| crystal | case | theory | remark | result |
|---|---|---|---|---|
| antipolar orthorhombic (Pbca) HfO2 with Ti on 12.5% of the cation sites | clamped to the polar phase's (001) plane at +2% biaxial strain, in its own lowest orientation, one quasi-random Hf28Ti4O64 cell | PBEsol | not checked against measurements | smallest of the three pseudocubic lattice parameters 4.878 Å; intermediate pseudocubic lattice constant 5.077 Å; longest pseudocubic lattice constant 5.312 Å |
| amorphous Ga-Zn-O with Ga:Zn = 1:2 | O atom (bonded to 1 Ga and 3 Zn; 3.92 Å from the defect) at an O vacancy holding two H (charge 0; as two H on metals; the missing O was bonded to 2 Ga and 1 Zn; nearest metals Zn at 1.7 Å, Ga at 2.3 Å, Ga at 2.3 Å, Zn at 3.4 Å and Ga at 3.4 Å) | r2SCAN | not checked against measurements; a learned potential made the glass; with the core hole its sign may differ | initial-state oxygen 1s core-electron binding energy minus its mean value in the film without defects -0.67 eV; O 1s binding energy shift without final-state effects, relative to the same atom in the absence of the defect 0.02 eV |